{"compound": "c-Si", "system": "S–vacancy pair, charge state -1, total spin 1/2, point group approx. Cs", "method": "DD-PBE0 on HSE06 geometries", "remark": "sensitive to the k-mesh", "spin population summed over all S atoms [electrons]": 0.01, "spin population summed over all Si atoms [electrons]": 0.99}